{"formula": "ZnGa2SiAs4", "sg": "I-42m", "xc": "HSE06+D3", "ΔE_f [eV/atom]": -0.33}
{"formula": "CoWN2", "sg": "P63/mmc, #194", "xc": "r2SCAN", "average volume per atom [A^3/atom]": 9.7}
{"formula": "NbO2 (niobium dioxide)", "sg": "P21/c, #14", "xc": "r2SCAN", "ΔE_f [eV/atom]": -2.79, "experiment": "NbO2 (I41/a): formation enthalpy -799 kJ/mol (298 K)"}
{"formula": "UTa3", "sg": "Fm-3m", "xc": "r2SCAN", "ΔE_f [eV/atom]": 0.18}
{"formula": "OsPS", "sg": "P21/c, #14", "xc": "r²SCAN+rVV10", "net magnetization [Bohr magnetons per atom]": 0.00}
{"formula": "LuSc3(BO3)4", "sg": "R32, #155", "xc": "r2SCAN", "net magnetization [Bohr magnetons per atom]": 0.00}
{"formula": "sodalite-type aluminum phosphate", "sg": "P-43n, #218", "xc": "G₀W₀@r²SCAN, before the exciton", "calculated E_g (G0W0, no excitonic correction) [eV]": 9.84}
{"formula": "CaHfN2", "sg": "R-3m, #166", "xc": "PBE", "net magnetization [Bohr magnetons per atom]": 0.00}
{"formula": "Li4FeCr3O8", "sg": "P-4m2, #115", "xc": "r²SCAN+U", "maximum local magnetic moment [Bohr magnetons]": 3.94, "magnetization [T]": 0.00, "E(lowest non-FM order) − E(FM) [meV per magnetic atom]": -90}
{"formula": "KFe2GeAs", "sg": "I4mm, #107", "xc": "r2SCAN", "ΔE_f [eV/atom]": -0.13}
{"formula": "NbNiIr", "sg": "Pmmn, #59", "xc": "r2SCAN", "calculated density [g cm⁻³]": 13.38, "cohesive energy (E_coh) [eV/atom]": 6.40, "density of states at the Fermi energy [per eV per atom]": 0.757}
{"formula": "Li5Nd4LuSe2S8", "sg": "P-1", "case": "(212) surface", "xc": "r2SCAN", "surface energy γ [J/m²]": 0.47}
{"formula": "CoVO3", "sg": "P-1", "xc": "r2SCAN", "calculated density [g cm⁻³]": 5.33, "decomposition energy (negative if stable) [meV per atom]": 17}
{"formula": "Cu4NiO5", "sg": "Pmmn, #59", "xc": "r2SCAN", "net magnetization [Bohr magnetons per atom]": 0.00}
{"formula": "K2WO4", "sg": "P-3m1", "xc": "r2SCAN", "ΔE_f [eV/atom]": -2.34, "experiment": "K2WO4 (C2/m): formation enthalpy -1510.3 kJ/mol"}
{"formula": "Ag2BaSiO4", "sg": "I-42m, #121", "xc": "HSE06", "net magnetization [Bohr magnetons per atom]": 0.00}
{"formula": "Li2LuYO4", "sg": "P21/m, #11", "xc": "HSE06", "net magnetization [Bohr magnetons per atom]": 0.00}
{"formula": "RbPt2Se3", "sg": "R-3m, #166", "xc": "HSEsol", "calculated E_g^dir [eV]": 1.75, "calculated density [g cm⁻³]": 7.46, "decomposition energy (negative if stable) [meV per atom]": -43}
{"formula": "HoCrWO6", "sg": "Pna21, #33", "xc": "r²SCAN+U", "remark": "4f levels left out", "calculated E_g^dir [eV]": 2.54}
{"formula": "GaAlTe3", "sg": "Cm, #8", "xc": "rev-vdW-DF2", "ΔE_f [eV/atom]": -0.34}
{"formula": "PbPd3O6", "sg": "Cmmm", "xc": "r2SCAN", "ΔE_f [eV/atom]": -0.68}
{"formula": "Cs6BiSb", "sg": "P-6, #174", "xc": "PBE", "ΔE_f [eV/atom]": -0.35}
{"formula": "RbNa2AuO2", "sg": "Pnnm, #58", "xc": "r²SCANh", "calculated E_g^dir [eV]": 3.33, "calculated density [g cm⁻³]": 5.34, "decomposition energy (negative if stable) [meV per atom]": -19}
{"formula": "ordered Rb0.5Na0.5CrO2", "sg": "R-3m, #166", "xc": "r²SCAN+U", "maximum local magnetic moment [Bohr magnetons]": 2.47, "magnetization [T]": 0.00, "E(lowest non-FM order) − E(FM) [meV per magnetic atom]": -2}